DFT results

compound & case & method & remark & d_min(F-Ta) at the F solute [angstrom] & d_min(F-Cu) at the F solute [angstrom] & Bader charge of solute F [e] & local magnetic moment of the F solute from Hirshfeld analysis [μ_B] & fluorine solute atomic volume from Voronoi analysis [Å^3] \\
\hline
fluorine at the commensurate interface between Cu(111) and the Ta-terminated (0001) surface of trigonal Ta2N & most stable site, solute coverage 1 atom per 0.72 nm², 13:9 coincidence cell, 13.9° rotation, Ta2N strained -1.2% and -1.2% & DFT (r2SCAN) & an idealized interface, with no sites tried inside the Ta2N & 2.02 & 2.48 & -0.80 & 0.00 & 11.3 \\